Calculated properties

Formula & Space group & Case & Method & Energy relative to the unstrained cell [meV/atom] & Mean in-plane stress, positive in tension [GPa] \\
\hline
ordered Zr$_{0.5}$Ti$_{0.5}$O$_{2}$ & Cm, monoclinic & +2.4% isotropic strain within the (010) plane & PBEsol & 13.51 & 6.549 \\
GaAlP2 & R3m & +2.4% biaxial strain in the (0001) plane & r2SCAN+D4 & 14.46 & 4.605 \\